Computed values

[r2SCAN] low-density amorphous structure of InGaZnO4 at 5.53 grams per cubic centimetre, O atom (bonded to 3 In; 3.77 Å from the defect) at an O vacancy (charge +2; the missing O was bonded to 2 Ga and 3 Zn; nearest metals Zn at 2.1 Å, Ga at 2.2 Å, Zn at 2.4 Å, Zn at 2.4 Å and Ga at 2.8 Å) (remark: such values missed their lab check; a learned potential made the glass; includes a lasting rearrangement of the glass): ¹⁷O quadrupole coupling C_Q (eQV_zz/h) = 4.25 MHz, asymmetry η_Q of the quadrupole coupling tensor = 0.72
[HSE06 (partly with r²SCAN force constants) + T-matrix and Boltzmann transport] aluminum nitride, point defect Ni_Al, neutral, 3 unpaired electrons, 1e20 defects/cm³, averaged over directions (remark: the same calculation in r2SCAN missed its lab check; leaves out scattering by the defect's spin or reorientation): 300 K lattice thermal conductivity with phonon MFPs boundary-limited to 20 nm = 30.0 W/m·K, 300 K lattice thermal conductivity with phonon MFPs boundary-limited to 100 nm = 64.3 W/m·K, 300 K lattice thermal conductivity with phonon MFPs boundary-limited to 1000 nm = 114 W/m·K
[rev-vdW-DF2//r²SCAN+rVV10] bare Mo(110) surface, MoCl5 adsorbed on a full inhibitor layer of ethanol (bound by EtOH → C2H5O* + ½ H2; 5.9 per nm²), less one molecule per cell,, 1.54 nm² cell (remark: not checked against measurements; the inhibitors move aside, over an unknown barrier; the reference layer relaxed to a lower form): ΔE_ads for the molecularly adsorbed state (negative = stable) = -4.86 eV
[rev-vdW-DF2//r²SCAN+rVV10] bare W(110) surface, tetrakis(dimethylamido)zirconium adsorbed on a full inhibitor layer of acetic acid (bound by AcOH → C2H3O2* + ½ H2; 7.4 per nm²), less one molecule per cell,, 1.48 nm² cell (remark: not checked against measurements): ΔE_ads for the molecularly adsorbed state (negative = stable) = -0.46 eV